Calculations on HfGeSe(100) [P4/nmm] (3.7 Å thin film) with HSEsol+SOC yield a calculated energy gap of 0.00 eV.

With r2SCAN+D3(BJ), we obtain for neutral H at an interstitial site (H_i) in Ca3Sb2S4Te2 [C2/m] (33-site supercell) a maximum host-atom displacement Δr_max of 0.608 Å.